[PBEsol+SOC] La1 Rh2 Sn2 (P4/nmm, #129): phonon energy at 50% accumulation of the 77 K electrical resistivity = 7.3 meV
[PBEsol+SOC] HfGe2 (Cmcm): phonon energy at 50% accumulation of the 77 K electrical resistivity = 14 meV